Simulation summary

La4SnSe3 [I4/mmm] was studied in r²SCAN+SOC (remark: doubtful: it includes the strain energy of another functional's geometry), where its formation energy equals -2.0 eV/atom.
CaLaS2 [P4/mmm] was studied in GGA-PBEsol, where its formation energy equals -2.2 eV/atom.